Q: What does r2SCAN+rVV10 give for a surface Ta atom (bonded to 5 N, and to F and C of the adsorbate; 0.1 Å below the adsorbate-free surface's top heavy atom) beside reacted hexafluorobutadiene (split into C4F2 (on N and Ta) and 4 × F (on Ta)) on bare cubic TaN(100), distorted (coverage 0.65 per nm²) (remark: the thin slab distorts; the surface is metastable, as it has a lower form; other products may be lower)?
A: The Ta-N bond length (min) is 2.13 Å, the largest bond length d(Ta–N) is 2.46 Å, the substrate–adsorbate bond distance d(Ta–F) is 1.88 Å and the substrate–adsorbate bond distance d(Ta–C) is 2.16 Å.